Simulation summary

According to RPBE ΔSCF on r2SCAN+rVV10 geometries, a surface Ru atom (bonded to 6 Al and 4 Ru, and to C of the adsorbate; level with the adsorbate-free surface's top heavy atom) beside intact adsorbed COS on bare RuAl(110) (coverage 1.00 per nm²) (remark: its lab check passed, but had no case like this; its calibration, in a metal, may not carry over; at best metastable, as a reacted form is lower) has a binding energy of the Ru 3d5/2 photoemission line (zero at the Fermi level, calibrated using one measured line) of 278.93 eV.
At the r2SCAN ΔSCF on r2SCAN+rVV10 geometries level, a surface Ru atom (bonded to 9 Ru, and to C of the adsorbate; 0.1 Å above the adsorbate-free surface's top heavy atom; one of 2 alike) beside reacted GaEt3 (split into C2H5Ga (on Ru) and 2 × C2H5 (on Ru)) on clean Ru(0001) (adsorption density 0.99 nm⁻²) (remark: its lab check passed, but had no case like this; other products may be lower) shows a binding energy of the Ru 3d5/2 photoemission line (zero at the Fermi level, calibrated using one measured line) of 279.76 eV, a Ru 3d5/2 chemical shift referenced to the substrate's own Ru 3d5/2 line of -0.23 eV, an initial-state Ru 3d5/2 chemical shift referenced to the substrate signal of -0.18 eV and a ΔBE_final(Ru 3d5/2) vs. substrate peak of -0.05 eV.